| formula | symmetry | case | theory | remark | result |
|---|---|---|---|---|---|
| one additional F atom incorporated in an amorphous W₂N matrix | - | not ZPE-corrected, lowest-energy site of one cell, surrounding W atoms at 2.15, 2.19 and 2.37 Å | r²SCAN | not checked against measurements; the glass itself settled at a site, which makes this unsure; a learned potential made the glass | solution energy at the most stable site (per atom, from F2 gas) -3.18 eV |
| reaction 2 Co(CH2CHCH2)(CO)3(g) + SiHCl3(g) → Co2Si(s) + C2H4(g) + 2 C2H2(g) + 6 CO(g) + 3 HCl(g) | - | - | r2SCAN+rVV10//rev-vdW-DF2 | this method missed its lab check, putting depositions too far uphill | electronic reaction energy 11.31 eV; reaction free energy with each gas at 1 bar (200 °C) 4.43 eV; reaction free energy with each gas at 1 bar (300 °C) 3.15 eV; reaction free energy with each gas at 1 bar (400 °C) 1.88 eV |
| β-Si₃N₄ (0001) with surface densities of 6.0 nm⁻² for NH₂ and 6.0 nm⁻² for NH | - | Si atom (in C4H12NSi; bonded to N and 2 C, and to N of the surface) of the adsorbed product of the step N-H* + SiMe2(NMe2)2 → N-SiMe2(NMe2)* + HNMe2, adsorbed at a surface density of 0.67 × 10¹⁴ per cm² | r2SCAN ΔSCF on r2SCAN+rVV10 geometries | its lab check passed, but had no case like this; the product may have lower forms | core-level Si 2p3/2 binding energy (from the vacuum level of the adsorbate-free surface, calibrated to one measured line) 104.86 eV; core-level Si 2p3/2 binding-energy shift (relative to the substrate's own line) 0.19 eV; initial-state part of the Si 2p3/2 shift (relative to the substrate's own line) -0.22 eV; final-state (screening) part of the Si 2p3/2 shift (relative to the substrate's own line) 0.41 eV |
| iridium (Ir) | Fm3̄m | Li replacing Ir at the coherent twin interface with (111) twin plane | r²SCAN | - | Bader charge of Li (on the site nearest the fault plane) 0.85 e; distance from Li to its nearest atom (on the site nearest the fault plane) 2.702 Å; Bader charge of Li (far from the fault) 0.85 e; distance from Li to its nearest atom (far from the fault) 2.696 Å; relaxation volume (far from the fault) -2.7 Å³ |
| gaseous AlMe2(OH2)⁻ | - | singlet, in loosely held pieces, anion of: aquadimethylaluminium | ωB97X-D3(BJ) | - | Hirshfeld charge on the Al atom -0.02 e |
| isolated neutral Zr–Cs atom pair | - | lowest-lying state found, measured from the free-atom dissociation limit | scalar-relativistic MP2 | not checked against measurements | interaction energy (0.8 Å apart) 642.6 eV; interaction energy (0.9 Å apart) 415.0 eV; interaction energy (1 Å apart) 279.1 eV; interaction energy (1.1 Å apart) 191.3 eV; interaction energy (1.2 Å apart) 132.0 eV; interaction energy (1.3 Å apart) 92.22 eV |
| the reaction CH3C(CH2)(CH3)N* → CH3C(CH3)N* + CH2* on Al-terminated Al3Ta(110) | - | - | optB88-vdW//rev-vdW-DF2 | not checked against measurements | reaction energy (each species adsorbed separately) 0.07 eV |
| rutile TiO2 with 2 Ga for Ti and 1 O vacancy in 8 formula units | - | lowest arrangement found, (110) film clamped to the lattice of RuO2, space group P1, the ideal rutile cell's axes a ≤ b | r2SCAN+rVV10 | not checked against measurements; for one orientation of the dopants; the cell is polar, so this may be a frozen ferroelectric's response; undoped rutile TiO2 comes out much too soft; includes local shifts around the defects | ionic polarization from formal charges 17.2 μC/cm² |
| Si(100) (2×1) reconstructed surface with every dimer atom capped by one Cl | - | GeH4 adsorbed, in-plane cell area 1.18 nm² | rev-vdW-DF2//r2SCAN+rVV10 | not checked against measurements | molecular adsorption energy (negative if bound) -0.13 eV |
| amorphous indium-zinc oxide (1:2 In:Zn) | - | Zn atom (bonded to 4 O at 1.93 to 2.11 Å), pristine structure from quench run 2 | HSE06 on r2SCAN geometries | such values missed their lab check; a learned potential made the glass | quadrupole coupling C_Q of ⁶⁷Zn 16.9 MHz |
| the gas-phase dissociative electron attachment e⁻ + SiH2(iPr) → SiH(iPr) + H⁻ | - | - | CCSD(T)//ωB97X-D3(BJ) | not checked against measurements | thermochemical threshold energy at 0 K 2.16 eV |
| CH₂OH(a) → CHOH(a) + H(a) on TiN(100)-N/Ti | - | - | harmonic transition-state theory on rev-vdW-DF2 | this method missed its lab check on barriers | log10 of the forward rate constant in s⁻¹ (200 °C) -3.5; log10 of the forward rate constant in s⁻¹ (300 °C) -0.8; log10 of the forward rate constant in s⁻¹ (400 °C) 1.2; log10 of the backward rate constant in s⁻¹ (300 °C, per site at unit coverages) 8.8 |
| a-InGaZnO₄ at a low density of 4.75 g/cm³ | - | O atom (bonded to 2 In and 1 Ga; 3.20 Å from the defect) at an O vacancy (charge 0; the missing O was bonded to 2 In and 1 Zn; nearest metals Zn at 1.6 Å, In at 1.9 Å, In at 2.5 Å, Ga at 3.0 Å and Ga at 3.5 Å) | LAK on r2SCAN geometries | such values missed their lab check; a learned potential made the glass | quadrupole coupling C_Q of ¹⁷O 4.84 MHz |
| 4H-silicon carbide | P6₃mc | O-O pair (Oᵢ–Oᵢ), 4H, q = +1, S = 1/2, approx. Cs point group | PBEsol on HSE06 geometries | this charge is never the stable one | net spin on all the C atoms 0.81 electrons; net spin on all the O atoms 0.08 electrons; net spin on all the Si atoms 0.11 electrons |
| model ruthenium native oxide, disordered RuO₂ on Ru(0001), OH density 3.8 per nm² | - | full inhibitor layer of acetic acid (bound by AcOH + OH* → C2H3O2* + H2O), inhibitor coverage 3.8 nm⁻² (molecules), 1.57 nm² cell | optB88-vdW//r2SCAN+rVV10 | r2SCAN+rVV10 missed its lab check on layers' densities and losses; its electronic state is in doubt; one patch of a glass that a learned potential made; sensitive to the site | mean reaction energy per molecule -0.47 eV; reaction energy of putting back the most weakly held molecule -0.33 eV |
| a single Mo adatom on Ta(110) with Sn in a quarter of its top layer | - | - | transition-state theory on RPBE with r2SCAN+rVV10's prefactor | not checked against measurements; the added element's arrangement is assumed; the prefactor is assumed, and may be tenfold off | rate per path of exchange with a surface atom (25 °C) 0.18 s⁻¹; rate per path of exchange with a surface atom (100 °C) 100 s⁻¹; rate per path of exchange with a surface atom (250 °C) 140000 s⁻¹; rate per path of exchange with a surface atom (400 °C) 7.6e+06 s⁻¹ |